First-principles data

Y$_2$AsSb (P$\bar{6}$m2) by DFT (r2SCAN) → mass per unit volume 5.620 g/cm^3, mean nearest-neighbor separation 2.997 Å, cell parameter a 4.223 Å, c 28.65 Å
WAu$_2$Ni$_2$ (C2/m) by DFT (r2SCAN) → mass per unit volume 16.20 g/cm^3, mean nearest-neighbor separation 2.585 Å, cell parameter a 8.519 Å, b lattice parameter 3.641 Å, c 6.188 Å, conventional unit-cell parameter β 132.1 degrees
Ag3CuSe2 (R32) by DFT (r2SCAN) → mass per unit volume 7.110 g/cm^3, mean nearest-neighbor separation 2.511 Å, cell parameter a 7.271 Å, c 8.343 Å, avg. NN distance at the Cu site (2 neighbors) 2.301 Å; vs experiment: Ag1.5Cu0.5Se (alloy, fcc, Fm-3m): density = 7.95 g/cm³ (523 K, X-ray diffraction)
MgPb$_3$SnTe$_5$ (R3m), R3m order with 7% unlike pairs by DFT (r2SCAN) → mass per unit volume 7.127 g/cm^3, mean nearest-neighbor separation 3.176 Å, cell parameter a 4.511 Å, c 111.3 Å
AlTaNi$_2$ (P4/mmm) by DFT (r2SCAN) → mass per unit volume 10.51 g/cm^3, mean nearest-neighbor separation 2.513 Å, cell parameter a 2.799 Å, c 6.559 Å, avg. NN distance at the Al site (14 neighbors) 2.669 Å
Hf$_4$MnGa (P4/mcc) by DFT (r2SCAN) → mass per unit volume 12.05 g/cm^3, mean nearest-neighbor separation 2.668 Å, cell parameter a 6.456 Å, c 5.545 Å, avg. NN distance at the Mn site (10 neighbors) 2.672 Å
Pd$_2$Sn (Cmc2$_1$) by DFT (r2SCAN) → mass per unit volume 10.67 g/cm^3, mean nearest-neighbor separation 2.694 Å, cell parameter a 3.234 Å, b lattice parameter 17.80 Å, c 7.174 Å, avg. 1NN shell distance (Sn site) 2.734 Å; vs experiment: Pd2Sn (paolovite, Pnma): density = 11.08 g/cm³ (calculated from cell, X-ray)
VCrP (P-62m) by DFT (r2SCAN) → mass per unit volume 6.290 g/cm^3, mean nearest-neighbor separation 2.344 Å, cell parameter a 6.239 Å, c 3.146 Å, avg. NN distance at the V site (11 neighbors) 2.590 Å